[r2SCAN on HSE06 geometries] monoclinic HfO2 in P21/c, Zr on Hf's site next to interstitial Cu, charge 0, spin 1/2, about C1 symmetry, nucleus: O with 1 Cu at 1.95 Å and 3 Hf at 2.11 to 2.17 Å, 4.03 Å from the atom with the most spin (remark: this charge is never the stable one; in a test radical the isotropic part was over 25% off the all-electron value): isotropic ¹⁷O hyperfine coupling a = -29.2 MHz, axial ¹⁷O hyperfine coupling b (A∥ = a + 2b) = -9.90 MHz